## amorphous InGaZnO4 of low density (5.24 g/cm³), Ga atom (neighbours O at 1.85, 1.87 and 1.89 Å; nearest metal Zn at 2.84 Å; 1.78 Å from the defect) with the most spin in its sphere at an O vacancy (charge +1; the missing O was bonded to 2 Ga and 1 Zn; nearest metals Zn at 1.8 Å, Ga at 1.8 Å, Ga at 2.8 Å, Ga at 3.7 Å and In at 3.9 Å)
LAK on r2SCAN geometries results
remark: a learned potential made the glass; this form is never the stable one in HSE06
Ns↑ − Ns↓ in the atom's PAW sphere: 0.111 electrons
p-projected spin density integrated over the atomic PAW sphere: 0.109 electrons
l = 2 spin population in the atom's PAW augmentation sphere: 0.001 electrons